Computed values

[r2SCAN+rVV10] tetragonal MnCuAs [No. 129]: shear modulus G = 38 GPa, modulus of elasticity in tension = 99 GPa